Relaxed structures from a DFT study of interstitial He at the 90° Shockley partial in Si (Fd-3m)

They can include metastable forms and reference structures, such as a clean host or a free molecule. Learned potentials proposed many of the starting structures, and made any amorphous part.

The defect in the dipole's cell (HeSi576), relaxed in r2SCAN:
577
Lattice="18.8602 -18.9094 0.0129 21.0645 18.9094 -0.0214 0 0 15.3992" pbc="T T T"
Si 19.643 -16.149 0.018
Si 21.831 -15.347 0.019
Si 15.074 -12.997 0.014
Si 21.74 -12.99 0.013
Si 17.294 -12.202 0.016
Si 23.924 -12.16 0.012
Si 10.551 -9.863 0.016
Si 17.262 -9.837 0.012
Si 23.9 -9.818 0.009
Si 19.487 -9.053 0.011
Si 19.516 -6.693 0.012
Si 26.129 -6.695 0.001
Si 8.259 -5.884 0.01
Si 15.069 -5.896 0.005
Si 21.743 -5.905 0.009
Si 28.343 -5.926 0.023
Si 28.39 -3.58 0.032
Si 15.166 -3.53 0.004
Si 21.843 -3.547 0.01
Si 3.682 -2.757 0.02
Si 17.439 -2.756 0.005
Si 24.075 -2.761 0.003
Si 17.733 -0.406 0.013
Si 1.085 0.397 0.029
Si 19.97 0.398 -0.005
Si 20.255 2.748 0.006
Si 34.021 2.703 0.014
Si 7.34 2.791 0.001
Si 13.742 2.895 0.017
Si 22.504 3.544 0.006
Si 29.326 3.459 0.041
Si 36.229 3.548 0.004
Si 15.952 3.606 0.007
Si 29.362 5.845 0.021
Si 16.015 5.941 0.01
Si 22.615 5.902 0.004
Si 31.613 6.646 -0.002
Si 18.225 6.71 0.004
Si 24.86 6.678 0.007
Si 24.892 9.045 0.003
Si 11.644 9.064 -0.009
Si 18.248 9.056 0.005
Si 13.85 9.827 0.026
Si 20.456 9.849 -0.001
Si 27.128 9.828 0.014
Si 20.423 12.204 -0.004
Si 27.103 12.204 0.001
Si 16.024 12.937 -0.011
Si 22.632 12.994 -0.005
Si 22.539 15.353 -0.007
Si 18.11 16.133 -0.011
Si 3.35 -0.398 0.08
Si 7.63 0.428 0.071
Si 13.828 12.16 0.059
Si 30.608 -2.85 0.159
Si 13.347 0.613 0.263
Si 31.189 -0.616 0.669
Si 11.134 0.617 1.254
Si 33.371 -0.616 1.668
Si 11.719 -3.424 1.806
Si 10.578 2.869 1.76
Si 16.328 -16.146 1.942
Si 18.528 -15.345 1.944
Si 18.425 -12.988 1.938
Si 25.025 -12.958 1.923
Si 13.898 -12.256 1.937
Si 20.632 -12.197 1.937
Si 13.893 -9.863 1.929
Si 20.598 -9.841 1.933
Si 27.187 -9.817 1.907
Si 16.132 -9.063 1.939
Si 29.405 -9.093 1.926
Si 9.431 -9.042 1.943
Si 22.806 -9.042 1.935
Si 29.402 -6.773 1.933
Si 16.165 -6.687 1.941
Si 22.833 -6.692 1.932
Si 9.435 -6.637 1.93
Si 18.412 -5.908 1.938
Si 25.049 -5.91 1.926
Si 11.686 -5.824 1.869
Si 25.137 -3.559 1.928
Si 4.835 -3.535 1.949
Si 18.514 -3.544 1.941
Si 33.759 -2.907 1.932
Si 20.764 -2.753 1.932
Si 14.055 -2.701 1.909
Si 21.03 -0.4 1.919
Si 27.601 -0.429 1.878
Si 23.295 0.392 1.875
Si 37.716 0.403 1.916
Si 23.61 2.74 1.922
Si 4.077 2.761 1.933
Si 16.964 2.756 1.937
Si 32.731 3.382 1.927
Si 19.19 3.546 1.934
Si 25.903 3.493 1.919
Si 6.228 3.609 1.905
Si 12.711 3.731 1.922
Si 32.722 5.798 1.919
Si 19.296 5.901 1.93
Si 25.985 5.869 1.922
Si 12.735 6.039 1.931
Si 14.949 6.74 1.935
Si 21.52 6.697 1.929
Si 8.342 6.769 1.862
Si 28.266 9.03 1.939
Si 14.954 9.068 1.946
Si 21.555 9.057 1.927
Si 17.154 9.847 1.93
Si 23.78 9.846 1.926
Si 17.119 12.189 1.929
Si 23.756 12.21 1.924
Si 19.311 12.988 1.923
Si 25.979 13.008 1.926
Si 19.215 15.338 1.915
Si 21.4 16.142 1.916
Si 21.086 18.502 1.927
Si 31.595 -6.01 2.022
Si 27.353 -2.785 1.957
Si 7.058 -2.706 1.956
Si 14.527 -0.372 2.01
Si 4.481 0.414 2
Si 16.744 0.402 1.962
Si 30.378 2.643 2.024
Si 28.248 6.632 1.962
Si 31.58 -3.686 2.093
Si 6.794 -0.339 2.107
Si 29.819 0.324 2.321
Si 11.232 -0.341 3.462
Si 34.262 0.336 3.684
Si 9.468 3.685 3.695
Si 26.09 -9.068 3.839
Si 12.776 -9.033 3.846
Si 12.791 -6.633 3.825
Si 24.073 -2.76 3.849
Si 10.658 -2.649 3.753
Si 24.291 -0.405 3.824
Si 36.572 -0.418 3.787
Si 1.107 0.405 3.846
Si 26.511 0.368 3.774
Si 33.987 2.702 3.826
Si 13.683 2.784 3.828
Si 22.517 3.541 3.848
Si 36.211 3.531 3.835
Si 22.627 5.904 3.849
Si 9.45 6.01 3.764
Si 24.874 6.684 3.845
Si 24.91 9.06 3.846
Si 20.414 12.194 3.849
Si 27.146 12.252 3.847
Si 22.621 12.984 3.847
Si 22.521 15.341 3.841
Si 18.113 16.144 3.839
Si 19.65 -16.146 3.869
Si 21.835 -15.341 3.87
Si 15.065 -13.012 3.857
Si 21.736 -12.991 3.862
Si 17.289 -12.214 3.861
Si 23.927 -12.193 3.857
Si 10.547 -9.873 3.863
Si 17.263 -9.849 3.859
Si 23.891 -9.85 3.856
Si 19.488 -9.061 3.858
Si 19.52 -6.701 3.857
Si 26.093 -6.741 3.85
Si 28.308 -6.038 3.854
Si 15.053 -5.87 3.864
Si 21.744 -5.905 3.856
Si 8.322 -5.804 3.864
Si 28.33 -3.731 3.863
Si 21.846 -3.55 3.852
Si 34.824 -3.616 3.884
Si 15.125 -3.493 3.87
Si 8.311 -3.389 3.854
Si 3.657 -2.767 3.864
Si 17.418 -2.743 3.868
Si 3.338 -0.406 3.87
Si 17.716 -0.393 3.924
Si 13.428 0.426 3.901
Si 19.985 0.397 3.877
Si 20.267 2.748 3.857
Si 26.981 2.697 3.875
Si 7.295 2.894 3.856
Si 15.9 3.555 3.858
Si 29.356 5.817 3.914
Si 15.992 5.907 3.86
Si 31.608 6.631 3.853
Si 18.207 6.688 3.853
Si 11.642 6.775 3.852
Si 18.237 9.038 3.851
Si 11.638 9.095 3.859
Si 13.857 9.817 3.879
Si 20.445 9.838 3.852
Si 27.15 9.86 3.856
Si 13.842 12.139 3.912
Si 16.022 12.952 3.864
Si 30.465 -2.871 4.027
Si 29.321 3.417 3.975
Si 7.705 0.603 4.123
Si 29.906 -0.621 4.533
Si 9.907 0.608 5.124
Si 27.69 -0.615 5.522
Si 10.445 2.853 5.628
Si 11.709 -3.435 5.739
Si 33.415 -0.433 5.715
Si 37.702 0.395 5.705
Si 8.357 6.75 5.714
Si 21.107 18.51 5.743
Si 16.301 -16.155 5.785
Si 18.509 -15.357 5.791
Si 18.414 -12.998 5.789
Si 25.024 -12.943 5.796
Si 13.941 -12.208 5.782
Si 20.623 -12.207 5.788
Si 20.588 -9.852 5.786
Si 13.915 -9.832 5.77
Si 27.195 -9.826 5.76
Si 22.795 -9.059 5.78
Si 29.4 -9.063 5.795
Si 9.429 -9.05 5.789
Si 16.15 -9.049 5.781
Si 16.18 -6.681 5.778
Si 22.816 -6.713 5.782
Si 29.397 -6.741 5.803
Si 9.434 -6.648 5.785
Si 31.602 -6.001 5.845
Si 18.424 -5.906 5.781
Si 25.027 -5.943 5.776
Si 11.68 -5.833 5.763
Si 4.82 -3.552 5.78
Si 25.088 -3.608 5.778
Si 18.53 -3.547 5.78
Si 27.298 -2.897 5.769
Si 20.78 -2.751 5.78
Si 33.706 -2.795 5.784
Si 7.028 -2.709 5.77
Si 14.015 -2.695 5.818
Si 21.061 -0.402 5.791
Si 4.321 0.408 5.821
Si 16.583 0.408 5.847
Si 23.301 0.402 5.773
Si 16.951 2.75 5.785
Si 4.081 2.773 5.782
Si 23.598 2.752 5.781
Si 19.186 3.54 5.778
Si 25.873 3.526 5.781
Si 32.859 3.505 5.784
Si 6.237 3.631 5.8
Si 12.657 3.585 5.754
Si 12.702 5.931 5.763
Si 19.294 5.898 5.778
Si 25.972 5.892 5.78
Si 32.784 5.879 5.774
Si 14.915 6.697 5.785
Si 21.522 6.688 5.775
Si 28.229 6.661 5.809
Si 14.936 9.036 5.801
Si 21.555 9.048 5.774
Si 28.258 9.047 5.787
Si 17.145 9.815 5.778
Si 23.781 9.833 5.773
Si 17.122 12.156 5.775
Si 23.751 12.198 5.768
Si 19.307 12.987 5.772
Si 25.972 12.993 5.77
Si 19.218 15.344 5.767
Si 21.406 16.146 5.767
Si 31.58 -3.678 5.9
Si 6.529 -0.374 5.883
Si 14.261 -0.334 5.947
Si 30.634 2.677 5.887
Si 31.23 0.369 6.178
Si 9.814 -0.373 7.309
Si 26.776 0.33 7.539
Si 10.408 -2.681 7.596
Si 24.451 -0.41 7.641
Si 34.52 0.37 7.6
Si 9.464 3.677 7.587
Si 9.442 6 7.641
Si 19.644 -16.149 7.716
Si 21.831 -15.347 7.718
Si 15.073 -12.997 7.713
Si 21.74 -12.99 7.713
Si 17.294 -12.202 7.715
Si 23.924 -12.16 7.712
Si 10.549 -9.867 7.716
Si 17.263 -9.837 7.712
Si 23.899 -9.818 7.708
Si 12.785 -9.054 7.697
Si 19.488 -9.052 7.711
Si 26.107 -9.036 7.685
Si 12.814 -6.668 7.674
Si 19.519 -6.691 7.711
Si 26.128 -6.697 7.701
Si 8.259 -5.885 7.709
Si 15.069 -5.897 7.705
Si 21.747 -5.901 7.708
Si 28.34 -5.93 7.723
Si 28.385 -3.585 7.731
Si 34.809 -3.634 7.686
Si 8.185 -3.511 7.698
Si 15.166 -3.53 7.704
Si 21.851 -3.542 7.709
Si 3.682 -2.757 7.719
Si 17.44 -2.756 7.704
Si 24.087 -2.753 7.701
Si 17.735 -0.406 7.712
Si 36.729 -0.411 7.662
Si 1.088 0.397 7.728
Si 19.974 0.398 7.694
Si 20.258 2.748 7.706
Si 27.024 2.692 7.667
Si 34.018 2.705 7.712
Si 7.34 2.791 7.701
Si 13.742 2.896 7.716
Si 29.333 3.429 7.746
Si 22.509 3.543 7.706
Si 36.227 3.548 7.703
Si 15.95 3.606 7.707
Si 29.362 5.826 7.721
Si 16.014 5.941 7.71
Si 22.617 5.902 7.704
Si 31.61 6.641 7.698
Si 11.646 6.742 7.683
Si 18.225 6.71 7.703
Si 24.862 6.676 7.707
Si 24.893 9.044 7.703
Si 11.643 9.064 7.691
Si 18.248 9.056 7.705
Si 13.849 9.828 7.726
Si 20.456 9.849 7.699
Si 27.129 9.826 7.714
Si 20.423 12.204 7.696
Si 27.104 12.202 7.701
Si 16.021 12.941 7.689
Si 22.632 12.994 7.694
Si 22.539 15.353 7.692
Si 18.106 16.133 7.689
Si 3.352 -0.398 7.779
Si 7.631 0.428 7.771
Si 13.826 12.161 7.76
Si 30.599 -2.852 7.86
Si 13.346 0.614 7.963
Si 31.136 -0.608 8.367
Si 11.133 0.618 8.954
Si 33.344 -0.606 9.36
Si 11.719 -3.425 9.505
Si 10.577 2.869 9.46
Si 16.33 -16.146 9.639
Si 18.529 -15.344 9.642
Si 18.425 -12.987 9.637
Si 25.025 -12.958 9.622
Si 13.898 -12.256 9.637
Si 20.632 -12.197 9.636
Si 13.893 -9.863 9.629
Si 20.599 -9.841 9.633
Si 27.187 -9.817 9.607
Si 16.133 -9.063 9.639
Si 29.405 -9.094 9.626
Si 9.431 -9.043 9.642
Si 22.806 -9.041 9.634
Si 29.401 -6.774 9.633
Si 16.166 -6.686 9.641
Si 22.834 -6.691 9.632
Si 9.435 -6.638 9.629
Si 18.413 -5.907 9.637
Si 25.05 -5.908 9.626
Si 11.686 -5.824 9.568
Si 25.139 -3.557 9.629
Si 4.835 -3.535 9.648
Si 18.516 -3.543 9.64
Si 33.749 -2.896 9.629
Si 20.767 -2.752 9.63
Si 14.055 -2.701 9.607
Si 21.041 -0.4 9.612
Si 27.612 -0.429 9.584
Si 23.313 0.39 9.563
Si 37.719 0.404 9.609
Si 23.619 2.739 9.619
Si 4.077 2.761 9.633
Si 16.964 2.756 9.636
Si 32.734 3.383 9.629
Si 19.19 3.546 9.632
Si 25.915 3.488 9.617
Si 6.228 3.609 9.604
Si 12.71 3.731 9.621
Si 32.722 5.799 9.62
Si 19.296 5.901 9.629
Si 25.988 5.866 9.621
Si 12.734 6.039 9.631
Si 14.949 6.74 9.635
Si 21.52 6.697 9.628
Si 8.342 6.769 9.562
Si 28.267 9.027 9.638
Si 14.954 9.067 9.646
Si 21.555 9.057 9.626
Si 17.154 9.847 9.629
Si 23.78 9.846 9.625
Si 17.119 12.189 9.626
Si 23.756 12.21 9.623
Si 19.311 12.988 9.622
Si 25.98 13.008 9.625
Si 19.215 15.338 9.613
Si 21.4 16.143 9.614
Si 21.088 18.502 9.623
Si 31.593 -6.007 9.723
Si 27.356 -2.785 9.658
Si 7.058 -2.706 9.655
Si 14.526 -0.372 9.708
Si 4.482 0.414 9.7
Si 16.743 0.402 9.659
Si 30.384 2.643 9.732
Si 28.251 6.626 9.66
Si 31.573 -3.681 9.796
Si 6.794 -0.339 9.806
Si 29.809 0.336 10.036
Si 11.232 -0.341 11.162
Si 34.271 0.338 11.367
Si 9.468 3.685 11.395
Si 26.09 -9.068 11.539
Si 12.776 -9.032 11.546
Si 12.792 -6.632 11.524
Si 24.072 -2.759 11.549
Si 10.658 -2.648 11.453
Si 24.286 -0.405 11.524
Si 36.579 -0.417 11.478
Si 1.108 0.405 11.544
Si 26.503 0.37 11.468
Si 33.995 2.703 11.524
Si 13.683 2.783 11.527
Si 22.518 3.54 11.543
Si 36.217 3.532 11.533
Si 22.627 5.904 11.547
Si 9.45 6.01 11.464
Si 24.874 6.684 11.542
Si 18.238 9.038 11.55
Si 24.91 9.06 11.544
Si 20.415 12.194 11.547
Si 27.146 12.252 11.545
Si 22.622 12.985 11.545
Si 22.521 15.341 11.54
Si 18.113 16.145 11.536
Si 19.65 -16.146 11.568
Si 21.835 -15.341 11.569
Si 15.067 -13.011 11.557
Si 21.736 -12.991 11.562
Si 17.29 -12.213 11.56
Si 23.927 -12.193 11.557
Si 10.548 -9.872 11.562
Si 17.263 -9.848 11.558
Si 23.891 -9.85 11.555
Si 19.488 -9.06 11.557
Si 19.52 -6.701 11.556
Si 26.093 -6.74 11.551
Si 28.309 -6.039 11.555
Si 15.053 -5.87 11.563
Si 21.744 -5.905 11.556
Si 8.323 -5.804 11.563
Si 28.33 -3.732 11.565
Si 21.846 -3.55 11.552
Si 34.823 -3.615 11.576
Si 15.125 -3.493 11.569
Si 8.311 -3.389 11.553
Si 3.657 -2.767 11.563
Si 17.418 -2.743 11.565
Si 3.338 -0.406 11.569
Si 17.717 -0.393 11.62
Si 13.428 0.426 11.6
Si 19.986 0.397 11.569
Si 20.267 2.748 11.553
Si 26.986 2.697 11.58
Si 7.295 2.894 11.556
Si 15.9 3.555 11.557
Si 29.357 5.819 11.616
Si 15.992 5.907 11.559
Si 31.609 6.633 11.554
Si 18.207 6.688 11.552
Si 11.642 6.775 11.552
Si 11.639 9.095 11.559
Si 13.857 9.818 11.578
Si 20.446 9.838 11.551
Si 27.15 9.86 11.553
Si 13.842 12.14 11.61
Si 16.022 12.953 11.561
Si 30.461 -2.861 11.732
Si 29.329 3.419 11.682
Si 7.704 0.604 11.823
Si 29.9 -0.61 12.257
Si 9.907 0.608 12.824
Si 27.654 -0.62 13.225
Si 10.445 2.853 13.327
Si 11.709 -3.435 13.438
Si 33.452 -0.441 13.4
Si 37.704 0.395 13.401
Si 8.357 6.75 13.414
Si 21.108 18.51 13.44
Si 16.303 -16.155 13.485
Si 18.511 -15.357 13.491
Si 18.414 -12.998 13.489
Si 25.024 -12.943 13.496
Si 13.945 -12.204 13.482
Si 20.623 -12.208 13.488
Si 20.587 -9.853 13.486
Si 13.917 -9.829 13.469
Si 27.195 -9.826 13.46
Si 22.795 -9.061 13.48
Si 29.4 -9.063 13.494
Si 9.429 -9.048 13.488
Si 16.151 -9.047 13.481
Si 16.18 -6.68 13.477
Si 22.814 -6.715 13.482
Si 29.399 -6.741 13.503
Si 9.434 -6.647 13.485
Si 31.604 -5.999 13.543
Si 18.424 -5.906 13.48
Si 25.024 -5.945 13.476
Si 11.681 -5.832 13.462
Si 4.819 -3.552 13.479
Si 25.082 -3.611 13.48
Si 18.528 -3.547 13.479
Si 27.292 -2.904 13.469
Si 20.777 -2.752 13.478
Si 33.713 -2.803 13.481
Si 7.028 -2.709 13.47
Si 14.016 -2.695 13.517
Si 21.051 -0.401 13.487
Si 4.32 0.408 13.521
Si 16.585 0.408 13.544
Si 23.285 0.404 13.467
Si 16.951 2.75 13.484
Si 4.081 2.773 13.482
Si 23.591 2.753 13.478
Si 19.186 3.539 13.476
Si 25.863 3.53 13.478
Si 32.873 3.513 13.483
Si 6.237 3.631 13.5
Si 12.657 3.585 13.454
Si 12.703 5.93 13.462
Si 19.294 5.898 13.476
Si 25.97 5.896 13.478
Si 32.79 5.884 13.473
Si 14.915 6.697 13.485
Si 21.522 6.688 13.473
Si 28.226 6.667 13.506
Si 14.937 9.036 13.499
Si 21.555 9.048 13.473
Si 28.257 9.051 13.485
Si 17.145 9.815 13.476
Si 23.781 9.833 13.471
Si 17.123 12.156 13.472
Si 23.751 12.199 13.468
Si 19.307 12.987 13.47
Si 25.972 12.993 13.469
Si 19.219 15.344 13.465
Si 21.407 16.146 13.466
Si 31.583 -3.677 13.597
Si 6.528 -0.374 13.582
Si 14.262 -0.334 13.646
Si 30.657 2.687 13.589
Si 31.291 0.366 13.863
Si 9.814 -0.373 15.008
He 29.125 0.866 15.136
Si 26.696 0.323 15.243
Si 10.408 -2.681 15.296
Si 24.403 -0.418 15.347
Si 34.533 0.369 15.3
Si 9.464 3.677 15.287
Si 9.442 6 15.341
Si 12.786 -9.051 15.396
Si 26.108 -9.035 15.385
Si 12.814 -6.666 15.374
Si 34.815 -3.638 15.384
Si 8.185 -3.511 15.398
Si 36.739 -0.411 15.361
Si 26.999 2.7 15.367
Si 11.646 6.742 15.382
